| compound | symmetry | functional | result |
|---|---|---|---|
| Al3As2Sb | #119 | PBEsol | lowest optical phonon frequency at Γ (imaginary shown as negative) 67.11 1/cm |
| SrBa3S4 | R-3m | SevenNet-0 (machine-learned potential) | average volume per atom 32 Å³ per atom |